First-principles data

According to r2SCAN, AlB2-type MgB2 (P6/mmm) has a net magnetization of 0.00 μB/atom. According to HSE06, O<sub>2</sub>Sb<sub>2</sub>Se (Pnnm) has a net magnetization of 0.00 μB/atom.